1. NiIn<sub>2</sub>GeO<sub>6</sub> in R3, #146: r2SCAN+U and HSE06 highest LO frequency of the IR-active modes 678 1/cm
2. wurtzite BeTe in P63mc: r2SCAN highest LO frequency of the IR-active modes 495 1/cm
3. InGa2Sb3 in Cc: r2SCAN and r2SCAN+rVV10 highest LO frequency of the IR-active modes 226 1/cm
4. Dy<sub>2</sub>SnS<sub>5</sub> in Pbam, #55: r2SCAN highest LO frequency of the IR-active modes 351 1/cm